Simulation summary

crystal	symmetry	system	functional	p-type Seebeck coefficient S at 10¹⁸ cm⁻³ and 300 K (CRTA) [uV/K]	p-type conductivity effective mass (10¹⁸ cm⁻³, 300 K) [m_e]	p-type Fermi surface complexity factor N<sub>v</sub>*K* (10¹⁸ cm⁻³, 300 K)	p-type power factor maximised over carrier concentration at 300 K for a 10 fs scattering time [μW/(cm K²)]	maximum p-type power factor along the best axis at 300 K (τ = 10 fs) [μW/(cm K²)]	p-type power factor anisotropy at 300 K (best-axis peak over worst-axis value at the same doping)
HgBeTe2	I-42d	temperature: 300, bands: hse06, doping: 18	Boltzmann transport at a constant relaxation time (r2SCAN's bands fitted to HSE06's, with spin-orbit coupling)	444	0.45	1.8	5.6	5.6	1.0